First-principles data

Formula  Space group  Method  Remark  net magnetic moment μ [μB per atom]
IrPd2Al2Sb  P4/nmm  DFT (PBEsol)  -  0.00
triclinic Lu7GeNb7WO32  P1, #1  r2SCANh  -  0.00
KNaMgSnSe4  P-42c  r2SCAN+rVV10  -  0.00
triclinic Ca3Ag8BeV16O48  P1, #1  r2SCANh  -  0.00
TlAsTeO6  P-31c  DFT (r2SCAN)  -  0.00
RaPd5  Pnma  DFT (r2SCAN)  -  0.00
tetragonal Sr2CuO2I2  P4/mnc, #128  r2SCAN+U+rVV10  -  0.00
orthorhombic germanium diarsenide (GeAs2)  Pbam, #55  DFT (r2SCAN)  -  0.00
hexagonal CaMg4Zn  P-6m2, #187  revTPSS  -  0.00
MoReSi3  I4mm  DFT (r2SCAN)  -  0.00
BiTi2O4  C2/m  DFT (r2SCAN)  -  0.01
orthorhombic ordered Bi2Se1.5S1.5  Pmc21, #26  r2SCAN+D4  -  0.00
rhombohedral NaCaTa2N4  R-3m, #166  DFT (PBEsol)  -  0.00
triclinic Sr15SnW8O40  P1, #1  DFT (r2SCAN)  -  0.00
rhombohedral LiTi2Ta2N5  R-3m, #166  DFT (r2SCAN)  -  0.00
Ti6GaC  R-3  DFT (r2SCAN)  the magnetic order is undecided  0.13